Simulation summary

crystal  symmetry  system  functional  remark  workfunction [eV]
AlMn5Nb4  P4/mmm, tetragonal  (110) surface, t_film = 8.6 Å  BEEF-vdW  -  4.6
Y2Co2Zn  Immm  (100) surface, 6.1 Å film  HSE  -  3.4
CoRuSc2  Fm-3m, cubic  (110) surface, t_film = 4.4 Å  AM05  -  2.9
Ni5Pd  P-62m, hexagonal  (10-10) surface, t_film = 15.1 Å  HSE  doubtful  4.2
Bi2GaIn6  -  (001) surface slab, with a thickness of about 8 Å, orientation given in the ordered crystal's own axes  GGA-PBEsol  -  3.7
NbCuSn  Pnma  (010) surface, 3.9 Å film  GGA-PBEsol  -  4.4
AlAu5  P-62m, hexagonal  (10-10) surface, t_film = 17.2 Å  HSE12s  -  4.7
Co2NbMg  Fm-3m, cubic  (110) surface, t_film = 6.3 Å  r²SCAN  -  4.4
Co3Ir2  I4/mmm, tetragonal  (110) surface, t_film = 5.6 Å  GGA-PBEsol  -  5.2
PdRh4Ta5  P4/mmm, tetragonal  (101) surface, t_film = 11.2 Å  HSE  -  4.0
TiZrS2Se2  P2/m, monoclinic  2D slab, layer count 2  rev-vdW-DF2  -  5.8
Sc6CN2  -  (100) surface slab, about 14 Å thick, orientation given in the ordered crystal's axes, with gallium in place of the outermost scandium  TM  -  4.3